Simulation summary

| formula | space group | method | result |
|---|---|---|---|
| monoclinic Sn3Pd4Sr4 | No. 15 | DFT-r2SCAN | mean Bader atomic volume of strontium 20.2 Å^3; mean Bader atomic volume of palladium 27.8 Å^3; mean Bader atomic volume of tin 30.6 Å^3 |
| double perovskite RuEuSr2O6 | - | DFT-r2SCAN | mean Bader atomic volume of strontium 16.6 Å^3; mean Bader atomic volume of europium 14.5 Å^3; mean Bader atomic volume of ruthenium 9.8 Å^3; mean Bader atomic volume of oxygen 13.8 Å^3 |
| tetragonal Al4GaNi15 | No. 123 | DFT-r2SCAN | mean Bader atomic volume of nickel 12.6 Å^3; mean Bader atomic volume of gallium 10.9 Å^3; mean Bader atomic volume of aluminum 5.0 Å^3 |
| monoclinic C10H12CoN6O6 | No. 15 | r²SCAN+rVV10 | mean Bader atomic volume of cobalt 9.1 Å^3; mean Bader atomic volume of carbon 7.7 Å^3; mean Bader atomic volume of oxygen 16.9 Å^3; mean Bader atomic volume of nitrogen 14.9 Å^3; mean Bader atomic volume of hydrogen 3.5 Å^3 |